Computed values

At the WC level, Ag₂TlBSe₄ [#82] shows a density of electronic states g(E) within roughly 0.2 eV on either side of the Fermi level of 0.078 states/eV per atom.

At the HISS level, HfZr2 [P-62m] shows a density of electronic states g(E) within roughly 0.2 eV on either side of the Fermi level of 0.511 states/eV per atom.

At the WC level, RhB₂ [#59] shows a density of electronic states g(E) within roughly 0.2 eV on either side of the Fermi level of 0.469 states/eV per atom.

According to BEEF-vdW, CoRuAg [#107] has a density of electronic states g(E) within roughly 0.2 eV on either side of the Fermi level of 1.272 states/eV per atom, a mean Fermi velocity ⟨vF⟩ of 2.635 10⁵ m/s, a DOS spin polarization near EF of -5.11 % and a maximum atom-resolved spin moment of 1.156 Bohr magnetons.